DFT results

[SG4] SiZr₂ (No. 140), Re_Si center, 25% Re doping: density of states within about 0.4 eV of the Fermi level = 0.871 states/eV per atom